AM05 run on MnTi2Se4 (C2/m), spins 120° spiral finished: total magnetic moment per atom = 0.00 μ_B/atom